Calculated properties

Formula, Space group, Case, Theory, Lowest optical phonon frequency at Γ (imaginary shown as negative) [1/cm]
stannite Cu2MnSnSe4, I-42m, "biaxial ε_∥ = -1%, (001) plane", PBEsol, 53.71
Ga3AlN2As2, R3m, -, r²SCAN, 57.02